formula & space group & system & theory & κ_C/(κ_P + κ_C) at 300 K (phonon BTE, ML potential) [%] & four-phonon scattering rate normalized to the total rate for heat-carrying phonons at 300 K (BTE with MLP force constants) [%] & MLIP-BTE mean free path Λ_50 at 50% thermal conductivity accumulation at 300 K [nm] \\
\hline
hexagonal As1 Ca1 Cu1 & P63/mmc & temperature: 300 & Boltzmann equation in PET-MAD, on a structure that the potential relaxed and DFT didn't & 2 & 9 & 22.2 \\
monoclinic ZrS3 (zirconium trisulphide) & P21/m & temperature: 300 & Boltzmann equation in PET-MAD, on a structure that the potential relaxed and DFT didn't & 1 & 8 & 65.5 \\
tetragonal Br1 F1 Ra1 & P4/nmm & temperature: 300 & Boltzmann equation in PET-MAD, on a structure that the potential relaxed and DFT didn't & 14 & 26 & 6.5 \\
BaIn2Te4 & Cccm & temperature: 300 & Boltzmann equation in PET-MAD, on a structure that the potential relaxed and DFT didn't & 6 & 9 & 22.8 \\